Calculated properties

[r²SCAN] an O vacancy with added 2 H near the interface of amorphous SiO2 on amorphous InGaZnO4 (model 2), 0.5 Å into the amorphous InGaZnO4 from interface 1 (remark: one site in one model; includes a wider rearrangement of the stack; a lower structure may be missing; the passivant doesn't stay bonded at the defect; a nearby site is lower; a lower state of another sort isn't counted; an unsure charge correction; not checked against measurements): binding energy (positive if bound) relative to 2 free H atoms (Fermi level at the VBM of amorphous InGaZnO4) = 8.61 eV, binding energy (positive if bound) relative to 2 free H atoms (Fermi level at mid-gap of amorphous InGaZnO4) = 7.10 eV
[HISS] complex of one oxygen vacancy and 2 hydrogen atoms near the a-Al2O3/a-SiO2 interface, 2.1 Å deep in a-Al2O3, measured from interface 1 (remark: one site in one model; an unsure charge correction; a lower structure may be missing; the passivant doesn't stay bonded at the defect; not checked against measurements): binding energy (positive if bound) relative to 2 free H atoms (Fermi level at the VBM of amorphous Al2O3) = 9.71 eV
[HSE] complex of one oxygen vacancy and 2 hydrogen atoms near the a-Al2O3/a-InGa3Zn2O8 interface, 1.2 Å deep in a-Al2O3, measured from interface 1 (remark: one site in one model; a nearby site is lower; a lower state of another sort isn't counted; includes a wider rearrangement of the stack; a lower structure may be missing; not checked against measurements): binding energy (positive if bound) relative to 2 free H atoms (charge +2 before and after) = 5.22 eV, binding energy (positive if bound) relative to 2 free H atoms (Fermi level at the CBM of amorphous InGa3Zn2O8) = 5.22 eV
[HISS] an O vacancy with added 2 H near the interface of amorphous Al2O3 on amorphous InGaZnO4, 6.6 Å into the amorphous InGaZnO4 from interface 2 (remark: one site in one model; includes a wider rearrangement of the stack; not checked against measurements): binding energy (positive if bound) relative to 2 free H atoms (Fermi level at the CBM of amorphous InGaZnO4) = 4.81 eV
[HISS] complex of one oxygen vacancy and 2 hydrogen atoms near the a-HfO2/a-InGaZnO4 interface, 5.7 Å deep in a-HfO2, measured from interface 1 (remark: one site in one model; a lower structure may be missing; the passivant doesn't stay bonded at the defect; includes a wider rearrangement of the stack; not checked against measurements): binding energy (positive if bound) relative to 2 free H atoms (Fermi level at the VBM of amorphous InGaZnO4) = 12.64 eV, binding energy (positive if bound) relative to 2 free H atoms (Fermi level at mid-gap of amorphous InGaZnO4) = 9.08 eV, binding energy (positive if bound) relative to 2 free H atoms (Fermi level at the CBM of amorphous InGaZnO4) = 5.53 eV
[HSE] complex of a Zn vacancy and 2 added H near the a-HfO2/a-InGaZn4O7 interface, 2.2 Å deep in a-InGaZn4O7, measured from interface 1 (remark: one site in one model; the defect moves or rebonds away from this site; includes a wider rearrangement of the stack; not checked against measurements): binding energy (positive if bound) relative to 2 free H atoms (charge 0 before and after) = 8.72 eV
[r²SCAN] complex of one oxygen vacancy and 2 hydrogen atoms near the a-Al2O3/a-InGaZn4O7 interface, 6.4 Å deep in a-InGaZn4O7, measured from interface 1 (remark: one site in one model; not checked against measurements): binding energy (positive if bound) relative to 2 free H atoms (charge +1 before and after) = 5.10 eV, binding energy (positive if bound) relative to 2 free H atoms (charge 0 before and after) = 5.04 eV
[HISS] complex of one oxygen vacancy and 2 hydrogen atoms near the a-HfO2/a-In2O3 interface, 6.5 Å deep in a-In2O3, measured from interface 1 (remark: one site in one model; a lower structure may be missing; includes a wider rearrangement of the stack; not checked against measurements): binding energy (positive if bound) relative to 2 free H atoms (charge +2 before and after) = 5.80 eV
[HISS] O vacancy with 2 added H atoms near the amorphous Al2O3/bixbyite In2O3(001) interface, 4.7 Å deep in bixbyite-phase In2O3, relative to interface 1 (remark: one site in one model; not checked against measurements): binding energy (positive if bound) relative to 2 free H atoms (charge +2 before and after) = 5.11 eV, binding energy (positive if bound) relative to 2 free H atoms (Fermi level at the CBM of bixbyite In2O3) = 4.72 eV
[HISS] oxygen vacancy with 2 incorporated hydrogen atoms near the interface of monoclinic HfO2(001) on amorphous SiO2, within monoclinic HfO2, 0.5 Å away from interface no. 2 (remark: one site in one model; includes a wider rearrangement of the stack; a nearby site is lower; a lower state of another sort isn't counted; not checked against measurements): binding energy (positive if bound) relative to 2 free H atoms (charge +2 before and after) = 6.08 eV, binding energy (positive if bound) relative to 2 free H atoms (Fermi level at mid-gap of monoclinic HfO2) = 6.08 eV